First-principles data

Q: What does BLYP give for CsCo2P2 in I4/mmm?
A: The minimum optical phonon frequency ω_min at the Γ point (imaginary modes negative) is 62.49 cm^-1.

Q: What does PBEsol give for alpha′-Ag3In in Pm-3m (-1% uniaxial strain along [111]) (remark: doubtful: the k-mesh, or the interpolation on it, may be too coarse)?
A: The minimum optical phonon frequency ω_min at the Γ point (imaginary modes negative) is 96.91 cm^-1.

Q: What does PBEsol give for Bi2ScAlO6 in R3 (+1.5% biaxial strain in the (0001) plane, other dimensions held)?
A: The minimum optical phonon frequency ω_min at the Γ point (imaginary modes negative) is 71.47 cm^-1, the ⟨ε∞⟩ is 6.146, the n∞ (orientational average) is 2.479 and the optical birefringence (extraordinary minus ordinary) is -0.080.

Task: estimate the PET-MAD-S 1.6 (machine-learned potential) result for Ba2SrAu in P4/mmm.
Answer: minimum optical phonon frequency ω_min at the Γ point (imaginary modes negative) 43.84 cm^-1

Q: What does r2SCAN give for Cr4Ga in I4/m?
A: The minimum optical phonon frequency ω_min at the Γ point (imaginary modes negative) is 212.6 cm^-1.

Task: estimate the PBEsol result for NaLiSeO4 in I-4.
Answer: minimum optical phonon frequency ω_min at the Γ point (imaginary modes negative) 116.3 cm^-1, ⟨ε∞⟩ 2.367, lattice thermal conductivity at 300 K, averaged over x, y and z 1.430 W m⁻¹ K⁻¹, in-plane (⊥ c) lattice thermal conductivity at 300 K 1.591 W m⁻¹ K⁻¹, phonon thermal conductivity along the c-axis at 300 K 1.107 W m⁻¹ K⁻¹ and direction-averaged lattice contribution to the thermal conductivity at 300 K with every element isotopically pure 1.433 W m⁻¹ K⁻¹

Task: estimate the r2SCAN result for Mg4RhCu in I422.
Answer: minimum optical phonon frequency ω_min at the Γ point (imaginary modes negative) 99.04 cm^-1

Q: What does PET-OMat-S (machine-learned potential) give for LaPdCuZn in R3m (-3.6% biaxial strain in the (11-20) plane, other dimensions held)?
A: The minimum optical phonon frequency ω_min at the Γ point (imaginary modes negative) is 95.83 cm^-1.

Q: What does r2SCAN give for NaGeSb in P63mc?
A: The minimum optical phonon frequency ω_min at the Γ point (imaginary modes negative) is 32.92 cm^-1.

Task: estimate the PBEsol result for BaYPt2 in Amm2.
Answer: minimum optical phonon frequency ω_min at the Γ point (imaginary modes negative) 56.73 cm^-1

Q: What does AM05 give for TiNbVW in F-43m?
A: The minimum optical phonon frequency ω_min at the Γ point (imaginary modes negative) is 171.0 cm^-1.

Q: What does HSE06 give for PdCu4Bi in F-43m (on the lattice of PdCu4Sb)?
A: The minimum optical phonon frequency ω_min at the Γ point (imaginary modes negative) is 66.16 cm^-1.